Computed values

* niobium at the Σ13 (510)[001] symmetric tilt boundary of body-centered cubic Mo, areal solute density 1/0.76 nm⁻²: DFT (r2SCAN) (remark: only its sign was checked against measurements) Rice-Wang embrittlement energy per solute atom, signed negative for embrittlers and positive for cohesion enhancers, solute at its lowest-energy site on either fracture surface 0.35 eV, change in work of separation per unit area (solute at its most stable site on either fracture surface) 0.07 J/m^2
* Cu (fcc) sigma-9 (221)[1$\bar{1}$0] symmetric tilt boundary containing Ag, areal solute density 1/0.77 nm⁻²: RPBE (remark: only its sign in r2SCAN was checked against measurements) Rice-Wang embrittlement energy per solute atom, signed negative for embrittlers and positive for cohesion enhancers, solute not redistributed after cleavage -0.29 eV
* P at the Σ7 (21-30)[0001] symmetric tilt grain boundary in hcp Ru, one solute atom per 0.61 nm²: DFT (r2SCAN) (remark: only its sign was checked against measurements; the host has moments that may be an artifact) Rice-Wang embrittlement energy per solute atom, signed negative for embrittlers and positive for cohesion enhancers, solute at its lowest-energy site on either fracture surface -1.08 eV, change in work of separation per unit area (solute at its most stable site on either fracture surface) -0.28 J/m^2